Simulation summary

At the DFT-PBE level, Hg3Sb in Pmm2 (on the lattice of Ag3Sb) (remark: doubtful) shows a Fermi velocity averaged over the Fermi surface of 9.855 10⁵ m/s. At the WC level, YbSi in Cmcm (+1.6% [100] uniaxial strain, lateral dimensions fixed) (remark: doubtful) shows a Fermi velocity averaged over the Fermi surface of 0.683 10⁵ m/s. According to DFT (LDA), Ge3C in P3m1 ((0001) in-plane biaxial strain of +1.6%) (remark: doubtful) has a Fermi velocity averaged over the Fermi surface of 4.163 10⁵ m/s. At the DFT-PBE level, hcp Re (+3% biaxial (11-20) strain at constant perpendicular cell length) (remark: doubtful) shows a Fermi velocity averaged over the Fermi surface of 4.725 10⁵ m/s. At the DFT-PBEsol level, CdSnS2 in P4mm (under an applied pressure of 0.5 GPa) shows a Fermi velocity averaged over the Fermi surface of 3.941 10⁵ m/s. At the PBE+D3(BJ) level, TiS2 in P-3m1 shows a Fermi velocity averaged over the Fermi surface of 3.351 10⁵ m/s. According to PW91, hcp Co in P63/mmc (-0.8% biaxial strain in the (0001) plane) (remark: doubtful) has a Fermi velocity averaged over the Fermi surface of 3.356 10⁵ m/s. According to optB88-vdW, ZrHfN2 in P-6m2 (remark: doubtful) has a Fermi velocity averaged over the Fermi surface of 4.702 10⁵ m/s.